* La₂Au₄Al₃Si (P-4m2), Pd_Au center (site 1 of 3), substituted fraction x = 1/16: PBEsol energy of substitution -0.22 eV